formula & system & functional & remark & Ti 2p3/2 core-level binding energy relative to E$_{F}$ (calibrated against one experimental peak) [eV] \\
\hline
pristine TiN(100) & surface Ti atom (bonded to H and 5 N; 0.1 Å below the adsorbate-free surface's top heavy atom) beside intact adsorbed SiH(NMe2)3, surface coverage 0.86 nm⁻² & RPBE ΔSCF on r2SCAN+rVV10 geometries & its lab check passed, but had no case like this; its calibration, in a metal, may not carry over & 454.76 \\
bare C54-TiSi2(001) & surface Ti atom (bonded to 8 Si, and to Cl of the adsorbate; 0.1 Å above the adsorbate-free surface's top heavy atom; one of 2 alike) beside reacted Cl2 (split into 2 × Cl (on Ti)), coverage 0.64 per nm² & RPBE ΔSCF on r2SCAN+rVV10 geometries & its lab check passed, but had no case like this; the thin slab distorts; the surface is metastable, as it has a lower form; its calibration, in a metal, may not carry over; other products may be lower & 454.27 \\